DFT results

r²SCAN+rVV10 run on Be2(BH4)F3 [P21], orbitals: B Be F H finished: F s contribution to the monolayer conduction band minimum = 13 %, proportion of fluorine p states at the bottom of the conduction band of a free-standing single layer = 1 %, H s contribution to the monolayer conduction band minimum = 9 %